Calculated properties

Within DFT (r2SCAN), a Ga atom (bonded to 4 O; 2.94 Å from the defect) at interstitial H (charge +1; as a hydroxyl; nearest metals In at 2.6 Å, In at 2.7 Å, In at 2.7 Å, Zn at 2.9 Å and Ga at 2.9 Å) in non-crystalline In–Ga–Zn oxide with [In]:[Ga]:[Zn] = 5:1:6 (remark: such values missed their lab check; a learned potential made the glass; includes a lasting rearrangement of the glass) is found to have a nuclear quadrupole coupling constant C_Q of ⁷¹Ga of 25.1 MHz and an asymmetry parameter of the nuclear quadrupole interaction of 0.81.

Within hybrid DFT (HSE06), an added F atom (bonded to 1 Si at 1.59 Å; 0.8 Å into the amorphous SiO2 from the Si/SiO2 interface at the channel's upper face) at a Si dangling bond (backed by two Si and one O) with added F (charge 0; 0.2 Å into the amorphous SiO2 from the Si/SiO2 interface at the channel's upper face) in a stack of HfO2/nitrided SiO2 on Si(001) (remark: one small model of the interface) is found to have a q$_{IAO}$(F) in the ground state of -0.53 e.

An O atom (neighbours Ga at 1.82 Å (which has 4 O), In at 2.08 Å (4 O), In at 2.17 Å (5 O); 2.42 Å from the defect) at an O vacancy (charge +2; the missing O was bonded to 3 In and 1 Ga; nearest metals Ga at 2.2 Å, In at 2.3 Å, In at 2.8 Å and Ga at 3.9 Å) in non-crystalline In–Ga–Zn oxide with [In]:[Ga]:[Zn] = 10:1:1 (1 eV broadening, energies calibrated against the measured ZnO peak) was studied in r2SCAN with a full core hole (remark: such values missed their lab check; a learned potential made the glass; includes a lasting rearrangement of the glass), where its O K-edge onset energy (σ = 0.25 Mb) equals 531.75 eV, its spectral centroid E$_c$ of the oxygen K-edge absorption in the range 528 to 548 eV equals 538.30 eV, its O K-edge NEXAFS peak position (1st of 2) equals 534.1 eV and its energy of the 2nd of 2 peaks in the O K-edge XANES equals 536.1 eV.

S on O's site next to Si on Hf's site in monoclinic HfO2 (P21/c) (charge -1, spin 1/2, on the O site with 4 Hf at a mean 2.20 Å, about C1 symmetry, nucleus: O with 4 Hf at 2.13 to 2.34 Å, 5.01 Å from the atom with the most spin) was studied in DD-PBE0 on HSE06 geometries (remark: this charge is never the stable one), where its ¹⁷O isotropic hyperfine coupling constant equals -7.86 MHz, its axial component of the ¹⁷O hyperfine tensor, (A∥ − A$_{iso}$)/2 equals -1.61 MHz, its nuclear quadrupole coupling constant of ¹⁷O equals -0.79 MHz and its N↑ − N↓ in the atom's Voronoi cell equals 0.018 electrons.

an isolated Ag adatom at a close-packed step edge of Ir(100) was studied in RPBE, where its adatom energy at the step bottom relative to the terrace equals -0.093 eV.

Within ωB97X-D3(BJ), gaseous ScH3 is found to have an electric dipole moment of 0.05 D.

Within r2SCAN+rVV10, Pca2₁ ZrO$_2$ with 6.25% Nd on cation sites, compensated by vacancies on 1.56% of O sites (biaxially strained (+2%) (111) film, one Zr$_{30}$Nd$_2$O$_{63}$ special quasi-random supercell, monodomain state, direction 1 the long axis and direction 3 the polar axis, with P measured from fluorite) is found to have a clamped-ion e33 of 0.58 C/m², an ion-relaxation contribution to e33 of -2.40 C/m² and a C33 (clamped-ion) of 398 GPa.

Within ωB97M-V//r2SCAN+rVV10, the reaction AsH2* + H* → AsH* + H2(g) (elimination from an adsorbed fragment; the group's H leaves with the other site's H, and its As atom bonds to that site) at two bonded surface atoms (Ga-AsH2 and As-H) on otherwise clean GaAs(110) surface (lateral cell area of 1.35 nm²) (remark: not checked against measurements) is found to have a reaction energy including product desorption of 0.75 eV.

A Zn atom (bonded to 4 O; 3.54 Å from the defect) at an O vacancy holding one H (charge +1; as H on metal; the missing O was bonded to 2 In and 2 Zn; nearest metals Zn at 1.9 Å, Zn at 2.0 Å, In at 2.2 Å, In at 2.4 Å and Ga at 3.3 Å) in amorphous In-Ga-Zn oxide (In:Ga:Zn = 5:1:3) was studied in DFT (r2SCAN) (remark: such values missed their lab check; a learned potential made the glass), where its QCC C_Q for Zn-67 equals 17.5 MHz and its asymmetry parameter of the nuclear quadrupole interaction equals 0.57.

Within DFT (r2SCAN), AlAs (F-43m) with Zn on 3.12% of the Al sites (6.8×10²⁰ cm⁻³) (periodic array of neutral dopants, at the undoped r2SCAN lattice) (remark: not checked against measurements) is found to have an average relative lattice constant change expected on relaxing the supercell of -0.009 %, a linear lattice strain per unit dopant concentration of -0.14 Å^3 and a calculated bandgap shift caused solely by the dopants' lattice strain of 0.000 eV.

Intact adsorbed MeSH on hydroxylated anatase TiO$_2$(001) surface (4.7 terminal OH/nm²) (surface coverage 0.78 nm⁻²) was studied in r2SCAN on r2SCAN+rVV10 geometries (remark: the real surface's full reconstruction is left out), where its ΔE$_{vac}$ (adsorbate-covered minus adsorbate-free surface) equals -0.38 eV.

A substitutional gold impurity at the zirconium site (AuZr) in monoclinic zirconia (M$_{tot}$ = 0 μ_B at q = -1, M$_{tot}$ = 1 μ_B at q = -2) was studied in DD-r2SCAN (remark: such values missed their lab check), where its vertical emission energy for radiative capture of an electron by the defect in charge state -1 equals 1.02 eV and its vertical electron photoionization energy of the defect in charge state -2 equals 3.76 eV.

Within r2SCAN on HSE06 geometries, the rhodium interstitial (Rh$_{\mathrm{i}}$) in β-silicon nitride (No. 176) (charge -2, spin 1/2, about C3h symmetry, nucleus: N with 3 Si at 1.71 to 1.77 Å, 2.96 Å from the atom with the most spin, mean of 6 alike) (remark: this charge is never the stable one) is found to have a quadrupolar coupling constant C$_Q$ for nitrogen-14 of -2.17 MHz and a N↑ − N↓ in the atom's Voronoi cell of 0.040 electrons.

the reaction CH$_3$OH* → CH$_3$* + OH* on Mo(110) precovered with 2.3 acac per nm² (1.75 nm² cell, acac: acetylacetonate) was studied in optB88-vdW//rev-vdW-DF2 (remark: the same calculation in rev-vdW-DF2 missed its lab check on clean surfaces' barriers; the layer rearranges into a lower form than its reference; the layer has a lower arrangement that the search missed; the barrier may be too low, as DFT didn't follow the whole path), where its activation energy of the reverse reaction from the separately adsorbed products equals 2.84 eV.

An O atom (bonded to 3 Ga; 3.30 Å from the defect) at an O vacancy (charge +2; the missing O was bonded to 3 Ga; nearest metals Ga at 2.0 Å, Ga at 2.2 Å, Ga at 2.3 Å, Ga at 3.2 Å and In at 3.5 Å) in amorphous oxide of In and Ga in the atomic ratio 1:1 was studied in HSE06 on r2SCAN geometries (remark: such values missed their lab check; a learned potential made the glass), where its ¹⁷O quadrupolar coupling constant C_Q equals 6.80 MHz.

the reaction Ni(iPr-dad)2* → Ni(CH3CH(CH3)NCHCHNC(CH3)CH3)(iPr-dad)* + H* on Al-terminated Ni2Al3(10-11) (iPr-dad: 1,4-diisopropyl-1,4-diazabutadiene) was studied in RPBE//rev-vdW-DF2 (remark: a reactant or product has no intact minimum), where its activation barrier relative to the adsorbed reactant equals 1.03 eV and its apparent activation barrier, referenced to the gas-phase reactant equals 0.95 eV.